pyrite-type palladium pernitride, (110) facet, 5.1 Å thin film; DFT (PBEsol); specific surface energy -0.4 J m-2
Cs2PtBi2 in Cmcm; GW (G0W0@r²SCAN); calculated energy gap 0.9 eV